Task: estimate the MS2 result for the (110) face of AlGaIrRu [P4mm] (film 6.3 angstroms in thickness).
Answer: electron work function 4.89 eV

Task: estimate the r2SCAN+D3(BJ) result for an isolated sheet of CdCl2 [R-3m] (3 ML).
Answer: E_vac − E_CBM 3.98 eV

Task: estimate the MACE-MPA-0 (machine-learned potential) result for Sn2SiGeO8 [Pm].
Answer: enthalpy of formation -1.96 eV per atom

Task: estimate the DFT (PBEsol) result for In substituting for Mg (site 2 of 3) in MgZnO2 [Cm] (1 in 6).
Answer: ΔE_sub 3.54 eV

Task: estimate the DFT (PBEsol) result for In3AlP2Sb2 [Fmm2].
Answer: density 4.964 g cm⁻³, average nearest-neighbour interatomic distance 2.538 Å, length of lattice vector a 8.580 Å, b 8.646 Å, lattice constant c 12.21 Å and average bond length from In to its 4 closest atoms 2.685 Å

Task: estimate the DFT (PBEsol) result for the (10-10) face of PbCdMg10 [P-62m] (film 14.3 angstroms in thickness).
Answer: theoretical band-gap energy 0.00 eV

Task: estimate the rev-vdW-DF2 result for an isolated sheet of SnGeSb4Te8 [C2/m] (1-layer).
Answer: E_vac − E_CBM 4.38 eV

Q: What does WC give for the (11-20) face of AgCo [P-6m2] (film 8.0 angstroms in thickness) (remark: doubtful: it includes the strain energy of another functional's geometry)?
A: The surface energy σ is 1.33 J/m².

Q: What does DFT (PBE) give for a neutral N interstitial in Li16Nb2N8O [R-3] (27-atom cell)?
A: The theoretical largest energy gap near the Fermi level is 1.162 eV and the theoretical occupied-unoccupied gap is 0.734 eV.

Task: estimate the DFT (PBEsol) result for Cu(Zn) in ZnBe3O3Se [Pm] (site fraction 1/4) (remark: doubtful).
Answer: net magnetic moment of the simulation cell (spin only) 0.333 μ_B and largest local magnetic moment (spin contribution) 0.055 μ_B

Q: What does DFT (PBE) give for the (11-20) surface of O3-NaCoO2 [R-3m] (8.7 Å film)?
A: The electron work function is 3.36 eV.

Task: estimate the HSE06@PBE result for Li2BrCl [P4/mmm].
Answer: theoretical band-gap energy 6.90 eV

Q: What does DFT (PBE) give for a (10-10) film of ZnSe (about 14 Å thick, with Te for the outermost Se)?
A: The E_vac − E_CBM is 3.75 eV.

Task: estimate the PW91 result for NiIrGe2 [Pmn21].
Answer: near-Fermi-level density of states (DOS, window half-width ≈ 0.4 eV) 0.258 states/eV per atom

Task: estimate the DFT (PBEsol) result for N(C) in Nb2C [P-3m1] (doped with 11.1% nitrogen and biaxially strained by -1% in the (0001) plane).
Answer: length of lattice vector a 3.079 Å, lattice constant c 4.965 Å, doped-site bond distance d_avg, averaged over the 6 nearest neighbours 2.161 Å and relative change in volume per atom -0.243 %

Q: What does DFT (LDA) give for Mg8Si3Ge [Pm-3m]?
A: The enthalpy of formation is -0.19 eV per atom.